DFT results

1. CaMnF6 (No. 12), (100)-oriented surface, film thickness 11.7 Å: DFT (PBEsol) surface energy 0.3 J/m2
2. MgAu2AgAl2 (No. 164), (10-10)-oriented surface, film thickness 11.6 Å: DFT (r2SCAN) surface energy 1.2 J/m2
3. Fe3Ni (No. 166), (0001)-oriented surface, film thickness 4.8 Å: DFT (PBEsol) surface energy 2.9 J/m2
4. Ru2Ir (No. 164), (10-10)-oriented surface, film thickness 4.7 Å: DFT (PBEsol) surface energy 3.1 J/m2
5. BaAu2GaAl (No. 129), (100)-oriented surface, film thickness 4.6 Å: hybrid DFT (HSE06) (remark: doubtful: it includes the strain energy of another functional's geometry) surface energy 0.7 J/m2
6. La2ZnTiO6 (P21/c), (010) surface, 5.6 Å film: HSE12s (remark: doubtful: it includes the strain energy of another functional's geometry) surface energy 1.0 J/m2
7. In2Te (No. 63), (100)-oriented surface, film thickness 6.5 Å: MACE-MPA-0 (machine-learned potential) surface energy 0.2 J/m2
8. Mg2LaZn2Sn2 (No. 166), (11-20)-oriented surface, film thickness 9.4 Å: hybrid DFT (HSE06) (remark: doubtful: it includes the strain energy of another functional's geometry) surface energy 0.7 J/m2
9. Ta5Fe (P4/mmm), (110) surface, 9.0 Å film: AM05 (remark: doubtful: it includes the strain energy of another functional's geometry) surface energy 2.9 J/m2
10. GaAl2N3 (No. 119), (100)-oriented surface, film thickness 4.7 Å: TM (remark: doubtful: it includes the strain energy of another functional's geometry) surface energy 2.5 J/m2
11. ordered In0.5Al0.5Se (No. 2), (010)-oriented surface, film thickness 5.0 Å: DFT (PBEsol) surface energy 0.2 J/m2
12. InGa2Al2P5 (No. 119), (100)-oriented surface, film thickness 3.9 Å: DFT (PBEsol) surface energy 0.7 J/m2